DFT results

Crystal, Symmetry, Method, Remark, Formation enthalpy [eV/atom]
CdCl2-type NiO₂, -, rVV10, -, -0.87
CGa₂O, "I4̄2d, no. 122", SevenNet-0 (machine-learned potential), -, -0.54
CaCuScTe₃, "P2₁/m, no. 11", HSE06 hybrid DFT, doubtful: it includes the strain energy of another functional's geometry, -1.27
AsCu₃S₃Se, "R3m, no. 160", PET-OMat-S (machine-learned potential), -, -0.19
CdMg₂O₆Zn₃, "P3m1, no. 156", r2SCAN meta-GGA, -, -1.94
SrSnSe2, Cm, HSE06 hybrid DFT, -, -1.34
Ta₃W₅, "Im3̄m, no. 229", HSE06 hybrid DFT, -, -0.09
PbSe₂Te₂Zn₃, "Cm, no. 8", r2SCAN meta-GGA, -, -0.56
BrHISc, "P6₃mc, no. 186", rVV10, -, -1.39
Al₆AsP₅, "P4̄m2, no. 115", r2SCAN meta-GGA, -, -0.72
NiSiTi, "C2/m, no. 12", HSE06 hybrid DFT, -, -0.73
OsPt₄, "I4/m, no. 87", RPA@r2SCAN, -, 0.06